r²SCAN ΔSCF on r²SCAN+rVV10 geometries run on (2×2)-O_fcc/Ir(111) at θ_O = 0.25, surface Ir atom (bonded to O and 9 Ir, and to Ge of the adsorbate; 1.1 Å below the adsorbate-free surface's top heavy atom; one of 2 alike) beside reacted GeH4 (split into GeH2 (on Ir) and 2 × H (on Ir)), coverage 0.98 per nm² (remark: its lab check passed, but had no case like this; other products may be lower) finished: core-level Ir 4f7/2 binding energy (from the Fermi level, calibrated to one measured line) = 60.80 eV, core-level Ir 4f7/2 binding-energy shift (relative to the substrate's own line) = -0.01 eV, initial-state part of the Ir 4f7/2 shift (relative to the substrate's own line) = -0.18 eV, final-state (screening) part of the Ir 4f7/2 shift (relative to the substrate's own line) = 0.17 eV